Computed values

Within DD-PBE0 on HSE06 geometries, the zirconium-vacancy pair (Zr_Si–v_O) in alpha-quartz silicon(IV) oxide (charge +1, spin 1/2, about C1 symmetry, nucleus: O with 1 Si at 1.63 Å and 1 Zr at 1.89 Å, 4.57 Å from the atom with the most spin) (remark: this charge is never the stable one) is found to have a ¹⁷O Fermi contact term of -1.22 MHz, an anisotropic ¹⁷O hyperfine coupling constant b (A∥ = a + 2b) of -1.91 MHz, an eQV_zz/h at the ¹⁷O nucleus of -2.85 MHz and a Voronoi atomic spin population ρ of 0.010 electrons.